Computed values

Within PBE, a (010)-oriented surface of HfZrO4 (space group P21/m) (t_film = 7.2 Å) is found to have an ionisation energy of 5.9 eV.
Within PBE, a (111)-oriented surface of diamond cubic Si (space group Fd-3m) (6.3 Å layer with hydrogen surface passivation) is found to have an ionisation energy of 4.9 eV.
A (001)-oriented surface of cubic CsO4Cl (space group F-43m) (t_film = 12.1 Å) was studied in PBE0@PBE, where its ionisation energy equals 8.7 eV.
Within LDA, a two-dimensional (2D) nanosheet of InGa5Te6 (space group Cm) (2 layers thick) is found to have an ionisation energy of 5.2 eV.
Within PBEsol, the (001) surface of SrCuO2 (space group Cmcm) (3.9 Å film) is found to have an ionisation energy of 4.2 eV.
A (0001)-oriented surface of CaMg2Sb2 (space group P-3m1) (t_film = 7.6 Å) was studied in RPBE, where its ionisation energy equals 4.0 eV.
A (001)-oriented surface of monoclinic ZrO2 (t_film = 10.6 Å) was studied in PBE (remark: doubtful: the cells may differ in a second way, such as a distortion that only some of them made, so their differences needn't come from the stated change), where its ionisation energy equals 7.1 eV.
Within vdW-DF-C09, a (11-20)-oriented surface of ScAlN2 (space group P3m1) (t_film = 5.0 Å) is found to have an ionisation energy of 4.2 eV.